Computed values

Q: What does r2SCAN with the gap of HSE06, with independent particles give for ordered GdScW<sub>0.75</sub>Mo<sub>0.25</sub>O<sub>6</sub> (P1, No. 1) (gap: HSE06, wavelength: 193, period: 100, width: 30, height: 150)?
A: The film's refractive index n at 193 nm is 2.12 and the film's extinction coefficient k at 193 nm is 1.14.